DFT results

- CH3C(C)NH2 adsorbed on the Pt (111) facet: rev-vdW-DF2 (remark: this method missed its lab check) ΔE_form with CH4, NH3 and H2 gases as the energy reference 1.90 eV
- Ge (germanium), In-vacancy complex (V_Ge–In_Ge), at the measured lattice, charge 0, spin 1/2, about C2h symmetry, nucleus: Ge with 4 Ge at 2.45 to 2.49 Å, 2.49 Å from the atom with the most spin, mean of 2 alike: HSE06 (remark: probably depends on the cell's size; sensitive to the k-mesh; rough, as it's sensitive to the k-mesh; the isotropic part lacks core polarization) isotropic ⁷³Ge hyperfine constant -7.17 MHz, ⁷³Ge dipolar hyperfine constant T (A∥ = a_iso + 2T) -0.33 MHz
- isolated slab with 6 metal-atom layers built from bulk P21/c HfO2 in the (001) orientation, 1 Ce_Hf in a bare 2×1 cell of 53 Å², dopants in the first subsurface cation layer: r2SCAN on r2SCAN+rVV10 geometries (remark: not checked against measurements) incorporation energy per Ce dopant from fluorite-structure CeO2, with monoclinic HfO2 as by-product 0.737 eV per Ce, ΔE_vac(doped) − ΔE_vac(undoped) with ΔE_vac taken as dopant-side face minus far face -0.02 eV
- C (Fd-3m), Zr on C's site, neutral: PBEsol (partly with r2SCAN force constants) + T-matrix (remark: not checked against measurements; from a small supercell, whose images affect the defect strongly) first (lowest) phonon-scattering resonance frequency, from phase shifts, whether sharp or broad 5.6 THz
- MgZnO2 (Pmc21), Cu replacing Mg, chemically ordered alloy, growth conditions giving the lowest formation energy, Δμ(Cu) = 0 eV, Δμ(Mg) = -4.38 eV with respect to elemental Cu and Mg: r2SCAN with HSE06 band edges (remark: the host itself is unstable; the chemical potentials are unsure; not checked against measurements) ΔE_f(q = +1) with the Fermi energy at the VBM -0.65 eV, ΔE_f(q = 0) with the Fermi energy at the VBM 0.65 eV, ΔE_f(q = -1) with the Fermi energy at the VBM 3.94 eV, formation energy ΔE_f with the Fermi level at the center of the bandgap 0.65 eV
- clean hexagonal La2O3(0001) surface, reaction LaCl3(NH3)2* + 3 H* (on O) → La vacancy holding 3 H + LaCl3(NH3)2(g) at a top La atom (originally bonded to 6 O), 1.20 nm² supercell: ωB97M-V//r2SCAN+rVV10 (remark: not checked against measurements; a state may be metastable) E_des of the etch product 4.26 eV
- H at an interstitial site in amorphous Ga-Zn oxide (Ga:Zn = 1:5 at. ratio), number of atoms: 150, sample index: 2, Fermi level: CBM, reference: ½H2: DD-PBE0 (remark: a learned potential made the glass; not checked against measurements) E_f at the most stable site (q = +1) -0.81 eV
- amorphous 3:2:1 indium-gallium-zinc oxide, O atom (neighbours Ga at 1.82 Å (which has 4 O), In at 2.15 Å (6 O), In at 2.36 Å (6 O)), no defects, quench #7, broadening = 1 eV, energy calibrated to expt. ZnO peak: LAK with a full core hole on r2SCAN geometries (remark: not checked against measurements; a learned potential made the glass) O K-edge absorption intensity at the top of peak 1 of 3 (as a cross section) 1.20 Mb, oxygen K-edge photoabsorption cross section at peak 2 of 3 0.61 Mb, O K-edge XANES intensity at the top of peak 3 of 3 (as a cross section) 0.56 Mb
- a C vacancy near the interface of nitrided SiO2 on the polar faces of 4H-SiC, 3.2 Å into the 4H-SiC from interface 2, the C face, (000-1), of 4H-SiC against nitrided SiO2, at a site bonded to 4 Si: HSE06 (remark: one site in one model; involves a charge that breaks a bond of the interface's own) net magnetic moment (spin only) in charge state -2 0.00 μB, minimum Si–Si distance across the vacancy (q = -2) 2.53 Å
- amorphous Ga-Zn oxide (Ga:Zn = 1:1), Zn atom (neighbours O at 1.87, 1.92, 2.02 and 2.08 Å; nearest metal Zn at 2.69 Å; 2.59 Å from the defect) at interstitial H (charge +1; as a hydroxyl; nearest metals Zn at 2.3 Å, Zn at 2.4 Å, Zn at 2.4 Å, Zn at 2.6 Å and Ga at 3.6 Å): r²SCAN (remark: not checked against measurements; a learned potential made the glass; without the cell's charged background, about 0.2 eV higher per unit of positive charge; with the core hole its sign may differ) ΔE_B(Zn 1s, initial state) with respect to the pristine-film Zn average -0.02 eV, ΔE_B(Zn 1s, initial state) with respect to the same site in the defect-free cell 0.30 eV
- the aqueous cleavage of the Al-O bond of Al(OH)2(H2O)-OSi(OH)3 (a cluster model of a silicate of Al) by HBr, 3 further explicit waters, etchant at 1 mol/L, its parts already together, a path on which the metal first binds the new group: r2SCAN-D4/SMD//B3LYP-D4 (remark: this method missed its lab check; the metal has fewer neighbors than in many solids, so may react far more easily than its film; the metal may hold too few waters; ωB97M-V's barriers on metals are below measured ones; forms with a further bridge, which can be much lower, were left out) maximum Gibbs energy rise from the reactants or any minimum to a later transition state at 25 °C 61.9 kJ/mol, log10 of the pseudo-first-order Eyring rate constant per bond in s⁻¹ at 25 °C and 1 mol/L preassociated etchant 1.9
- amorphous SiOₓ with x = 1.75 (modelled as Si40O70), reaction Si-Si + H2 → Si-H + H-Si of one molecule with one Si-Si bond, at one 2.33 Å bond picked for a low transition state and as typical, with the attacked Si bonded to 3 O and 1 Si, and the leaving Si to 2 O and 2 Si at angles of 103°, 113° and 114° to the bond, with the molecule beside it, before it reacts: r2SCAN+rVV10 (remark: the glass is a bond-switching model) Bader charge on the attacked Si atom 2.31 e, atoms-in-molecules (AIM) net charge of the leaving silicon 1.90 e, AIM charge on the attacking hydrogen atom from the reactant molecule 0.00 e, Bader charge of the transferred hydrogen 0.00 e
- bare Ni(111), ordered monolayer of the phosphonic acid C6H7O3P (R-PO(OH)2 → RPO3H* + ½ H2, R = phenyl), 3.21 molecules per nm², 1 per cell: BEEF-vdW on rev-vdW-DF2 geometries (remark: not checked against measurements; uncertain by about 0.2 μB) spin moment of the ferromagnetic slab after coating minus that before 0.3 μB per molecule
- amorphous Si2N2O surface with NH2, OH and NH densities of 1.7, 3.4 and 3.4 nm⁻², respectively, Cl atom (bonded to Al; accepting an H bond from N; one of 3 alike) of intact adsorbed AlCl3, surface coverage 0.85 nm⁻²: HSE06 ΔSCF on r2SCAN+rVV10 geometries (remark: not checked against measurements; one small patch, and a learned potential made the glass; the surface is metastable, as it has a lower form; a bond of the surface opens) Cl 2p3/2 binding energy shift relative to Cl bonded to Al in gas-phase AlCl3 -3.20 eV
- regular Si–Si bond with a single additional H atom, near the SiO2/unstrained Si0.25Ge0.75(001) interface, 0.7 Å from interface 2 on the Si0.25Ge0.75 side: HSE06 (remark: one site in one model) net magnetic moment (spin only) in charge state +1 0.00 μB, distance from the H atom to its nearest bonded neighbor, Si, in the +1 charge state 1.651 Å, partial charge of the hydrogen atom from intrinsic atomic orbitals, charge state +1 -0.18 e
- sublimation 1/2 Ag2(C10H19N2)2(s) → AgC10H19N2(g) (C10H19N2 has SMILES CC(C)(C)N=C1CCC(C)(C)[N-]1), P21/c phase, molecular solid, 2 formula units in each primitive cell: rev-vdW-DF2 (remark: this method missed its lab check on differences between like compounds; probably too high, as the crystal has no thermal expansion or disorder; a very soft mode may overstate the entropy and pressure) ΔS_sub(298 K, 1 bar) 236 J/(mol K)
- amorphous 1:3:6 indium-gallium-zinc oxide, Zn atom (with a share of the trapped electrons; neighbours O at 1.97, 2.08 and 2.19 Å; nearest metal Ga at 2.56 Å; 1.3 Å from the defect) at an O vacancy (charge 0; the missing O was bonded to 1 Ga and 2 Zn; nearest metals Zn at 1.3 Å, Ga at 1.6 Å, Ga at 2.8 Å, Zn at 2.9 Å and Zn at 3.4 Å): r²SCAN (remark: such values missed their lab check; a learned potential made the glass) zinc-67 quadrupolar coupling C_Q -21.7 MHz, EFG asymmetry parameter η 0.61
- amorphous 1:2:1 indium-gallium-zinc oxide, Ga atom (bonded to 4 O; 3.33 Å from the defect) at an O vacancy holding one H (charge +1; as H on metal; the missing O was bonded to 1 In and 2 Ga; nearest metals Ga at 1.8 Å, Ga at 2.2 Å, In at 3.3 Å, In at 3.4 Å and Ga at 3.5 Å): r²SCAN (remark: such values missed their lab check; a learned potential made the glass) ⁷¹Ga C_Q 20.5 MHz, EFG asymmetry parameter η 0.59
- Al2Lu (Fd-3m), interstitial N next to a vacancy of Lu: RPBE + defect scattering theory (remark: not checked against measurements) residual resistivity per atomic percent in the dilute limit 45.4 μΩ cm per at.%
- amorphous Ga-Zn oxide (Ga:Zn = 5:1), O atom (bonded to 2 Ga and 1 Zn; 3.94 Å from the defect) at interstitial H (charge +1; as a hydroxyl; nearest metals Ga at 2.4 Å, Ga at 2.4 Å, Ga at 2.6 Å, Zn at 2.7 Å and Zn at 3.1 Å): r²SCAN (remark: not checked against measurements; a learned potential made the glass; without the cell's charged background, about 0.2 eV higher per unit of positive charge; with the core hole its sign may differ) ΔE_B(O 1s, initial state) with respect to the pristine-film O average -0.45 eV, ΔE_B(O 1s, initial state) with respect to the same site in the defect-free cell -0.08 eV
- bare (010)-oriented β-Ga2O3 surface, surface Ga atom (bonded to 3 O, and to Cl of the adsorbate; level with the adsorbate-free surface's top heavy atom) beside intact adsorbed MoO2Cl2, surface coverage 0.73 nm⁻²: r2SCAN+rVV10 (remark: the surface is metastable, as it has a lower form; at best metastable, as a reacted form is lower) minimum Ga–O bond length 1.75 Å, maximum bond distance r_max(Ga–O) 1.89 Å, d(Ga–Cl_ads) 2.28 Å
- pristine Al(111), C atom (in C8H13Pt; bonded to 3 C and Pt) of the adsorbed product of the step Pt(MeCp)Me3 → Pt(MeCp)Me2* + Me*, surface coverage 0.91 nm⁻²: r2SCAN ΔSCF on r2SCAN+rVV10 geometries (remark: not checked against measurements; the product may have lower forms; a charge-transfer final state, so the main line may lie higher) core-level C 1s binding-energy shift (relative to C bonded to 3 C and Pt in gaseous Pt(MeCp)Me3, after adding the adsorbate-free surface's work function) -1.47 eV, final-state (screening) part of the C 1s shift (relative to C bonded to 3 C and Pt in gaseous Pt(MeCp)Me3, after adding the adsorbate-free surface's work function) -1.69 eV
- 4H-carborundum (P63mc), F–C defect pair (F_C–C_Si), hk configuration, Si(h) and C(k) sites, total magnetic moment 0 μ_B for q = +1 and 1 μ_B for q = 0: HISS (remark: may be a broken-symmetry spin state; the carrier changes its orbital on the way; one vibration describes it poorly; such barriers missed their lab check, and real ones can be far lower) E_b (Marcus), hole capture, q = 0 0.65 eV
- initially bare NbN(100), after adsorbing 20.6 H per nm², 0.78 nm² cell: RPBE//r2SCAN+rVV10 (remark: a rebuilt layer, which a real surface needn't reach) vacuum level relative to the Fermi level 2.26 eV, work function change upon surface modification -0.74 eV